With r²SCAN+rVV10, we obtain for N,N-dimethylsilylamine adsorbed on clean Mo(110) (coverage 0.89 per nm², reacted: split into SiC2H6N (on Mo) and 3 × H (on Mo), 3 Si-H bonds opened) (remark: this method missed its lab check; other products may be lower) a reactive adsorption energy from the gas (negative if exothermic) of -4.09 eV.
With ωB97M-V without VV10//ωB97X-D3(BJ), we obtain for gaseous W(PF3)3 (name: tris(trifluorophosphine)tungsten) a dipole moment of 6.15 D.